SrLaCo$_{2}$N$_{2}$ (strontium lanthanum cobalt nitride) in P$\bar{4}$m2 was studied in HSE06 (remark: doubtful: a missing or small moment may come from starting with too little spin, or none), where its softest optical mode frequency at q = 0 (negative if unstable) equals 96.62 cm^-1.
Y$_{4}$Te$_{3}$S$_{4}$ in C2/m was studied in TM, where its volume per atom equals 27 A^3/atom.
La$_{6}$N$_{2}$Se$_{3}$S in C2 was studied in PBEsol, where its softest optical mode frequency at q = 0 (negative if unstable) equals 36.39 cm^-1.
Within PET-OMAD-S (machine-learned potential), Rb$_{2}$HfCl$_{4}$Br$_{2}$ in I4/m is found to have a formation enthalpy of -1.9 eV atom⁻¹.
Ga$_{5}$AlN$_{6}$ (gallium aluminum nitride) in Cmmm ((001) biaxial strain, ε = -2%) was studied in r2SCAN, where its static relative permittivity equals 73.
Within optB88-vdW, SrHN in I4mm (remark: without LO-TO splitting) is found to have a highest optical phonon frequency at Γ of 3156 cm^-1.
CaMgBiI (calcium magnesium bismuth iodide) in R$\bar{3}$m was studied in HSE06+D3, where its unit cell dimension a equals 4.671 Å, its c-axis length equals 44.02 Å, its volumetric mass density equals 4.795 g cm⁻³ and its ⟨d$_{NN}$⟩ equals 3.024 Å.
Hg2Sn4Se5Te in P3m1 was studied in PBEsol, where its volume per atom equals 26 A^3/atom.
Within HSE06, Ti$_{2}$TaNbC$_{4}$ (titanium tantalum niobium carbide) in Pmm2 is found to have a formation enthalpy of -0.9 eV atom⁻¹.
Ta$_{2}$TiC$_{3}$ (tantalum titanium carbide) in I4/mmm was studied in PET-OMAD-S (machine-learned potential), where its formation enthalpy equals -0.8 eV atom⁻¹.
MnRuCoAl intermetallic in F$\bar{4}$3m was studied in mBEEF, where its volume per atom equals 12 A^3/atom.
MgCd$_{2}$Hg$_{2}$Se$_{5}$ (magnesium cadmium mercury selenide) in R3m was studied in BEEF-vdW, where its volume per atom equals 30 A^3/atom.
Within mTASK, NaInP$_{2}$Se$_{3}$S$_{3}$ in P1 (lattice parameters set to NaAlP$_{2}$Se$_{3}$S$_{3}$ values) is found to have a calculated electronic band gap of 2.9 eV.
La$_{2}$SbO$_{2}$ in I4/mmm was studied in SevenNet-l3i5 (machine-learned potential), where its maximum phonon frequency at Γ (simulation cell) equals 517.1 cm^-1.
Within rev-vdW-DF2, AsH in P2$_{1}$/m is found to have a volumetric mass density of 3.708 g cm⁻³, a unit-cell edge length b of 3.797 Å, a c-axis length of 4.334 Å, a conventional unit cell angle β of 101.8 degrees and a first-shell ⟨d⟩ at the As site of 1.538 Å.
Within PBEsol, In$_{3}$AsSb$_{2}$ in P3m1 is found to have a volume per atom of 32 A^3/atom.
Within SevenNet-0 (machine-learned potential), Sr$_{5}$MgS$_{6}$ (strontium magnesium sulfide) in C2/m is found to have a formation enthalpy of -2.0 eV atom⁻¹.
Within HISS+SOC, Cs4TeSe in P4/mmm is found to have a calculated direct band gap of 2.702 eV, a G$_{H}$ of 4.99 GPa, a Young's modulus (Voigt–Reuss–Hill average) of 13.18 GPa, a C$_{11}$ of 18.45 GPa, a C$_{12}$ of 9.63 GPa and a C$_{13}$ of 8.19 GPa.
Within PBEsol, Ba$_{2}$HfZrN$_{4}$ (barium hafnium zirconium nitride) in I$\bar{4}$ is found to have a hole effective mass m$_{h}$* harmonically averaged over directions of 0.838 m_0, a G$_{H}$ of 29.16 GPa, a Young's modulus (Voigt–Reuss–Hill average) of 78.74 GPa, a maximum phonon frequency at Γ (simulation cell) of 795.0 cm^-1, a formation energy referenced to the I$\bar{4}$2d phases of BaZrN$_{2}$ and BaHfN$_{2}$ of 0.584 meV atom⁻¹ and a VRH Poisson's ratio of 0.350.
Within PBEsol, CaMgS$_{2}$ (calcium magnesium sulfide) in Cmcm is found to have a volume per atom of 22 A^3/atom.
Within r2SCAN+D4, Li$_{8}$SF$_{6}$ in R$\bar{3}$ is found to have an electron effective mass of 0.67 m_0.
Within GW (G0W0 from r2SCAN), Y2Sc2AlN5 in R3m (-1% uniaxial strain along [1-100]) is found to have a calculated electronic band gap of 0.8 eV.
ZnTeO4 in P2/c was studied in PET-OMat-S+D3(BJ) (machine-learned potential), where its softest optical mode frequency at q = 0 (negative if unstable) equals 112.6 cm^-1.
Within r2SCAN, MgHgZn2TeSe3 in Cm (remark: doubtful) is found to have a static relative permittivity of 11.
Within PBEsol, CsRb$_{4}$ICl$_{4}$ in Imm2 (remark: doubtful) is found to have a hole effective mass m$_{h}$* harmonically averaged over directions of 1.851 m_0.
BaSrCa$_{2}$Sn$_{2}$ intermetallic in Pmn2$_{1}$ was studied in LDA (remark: doubtful: the gap is so narrow that the bands may be inverted), where its electron effective mass equals 0.13 m_0.
Within PET-OMAD-S (machine-learned potential), CaZn$_{3}$O$_{4}$ (calcium zinc oxide) in P$\bar{4}$3m is found to have a softest optical mode frequency at q = 0 (negative if unstable) of 129.2 cm^-1, a mean phonon thermal conductivity κ$_{ph}$ at a temperature of 300 K of 16.53 W/(m·K) and a mean κ$_{lat}$ of the monoisotopic crystal at T = 300 K of 17.27 W/(m·K).
Within BEEF-vdW, IrCuAl$_{2}$ intermetallic in Cmme is found to have a DOS near E$_{F}$ (about ±0.2 eV) of 0.083 states/eV per atom.
Within PBEsol, InSnSb in P63mc (-2.4% uniaxial strain along [0001]) is found to have a softest optical mode frequency at q = 0 (negative if unstable) of 51.07 cm^-1.
CuVO$_{3}$ (copper vanadium oxide) in Cmcm was studied in PET-OMat-S (machine-learned potential) (remark: without LO-TO splitting), where its highest optical phonon frequency at Γ equals 949 cm^-1.
Within PBEsol, Be3ZnSe4 in P-43m (at 8 GPa) is found to have a static relative permittivity of 8.
Within LDA, Hf$_{3}$ZrCN$_{3}$ in Immm is found to have a DOS near E$_{F}$ (about ±0.2 eV) of 0.263 states/eV per atom.